First-principles data

compound  space group  case  method  result
Au$_{4}$GeSb$_{3}$  Pm-3m  neutral Sb-on-Ge antisite defect (SbGe), 32 atoms per supercell  LAK  electronic density of states near the Fermi level (within about 0.4 eV) 0.434 states/eV per atom
NbW$_{2}$SSe$_{5}$  Cm  -  SCAN+rVV10  electronic density of states near the Fermi level (within about 0.4 eV) 0.324 states/eV per atom
LaNb$_{2}$Al$_{4}$  I4/mmm  vanadium-for-Nb substitution, 1-in-8 replacement  r²SCAN+SOC  electronic density of states near the Fermi level (within about 0.4 eV) 0.689 states/eV per atom
Mg$_{3}$RuO$_{6}$  R-3  -  r²SCAN+rVV10  electronic density of states near the Fermi level (within about 0.4 eV) 0.288 states/eV per atom; spin polarisation of the electronic states near the Fermi level 98.61 %; maximum atom-resolved spin moment 1.401 Bohr magnetons
LaNiIn  P31m  Au-for-Ni substitution (AuNi) (6-fold site), 1-in-9 replacement  AM05  electronic density of states near the Fermi level (within about 0.4 eV) 0.714 states/eV per atom
Sc$_{3}$Rh$_{2}$Ag  P4/mmm  neutral Rh-site vacancy (VRh), 24 atoms per supercell  r²SCAN+SOC  electronic density of states near the Fermi level (within about 0.4 eV) 0.664 states/eV per atom
Hf$_{2}$Zr$_{2}$TaS$_{10}$  P-3m1  -  r²SCAN+D3(BJ)  electronic density of states near the Fermi level (within about 0.4 eV) 0.206 states/eV per atom
La2Pd4AuAl3  P-4m2  neutral Au-on-Al antisite (5-fold site), 40-atom cell  HSE06  electronic density of states near the Fermi level (within about 0.4 eV) 0.483 states/eV per atom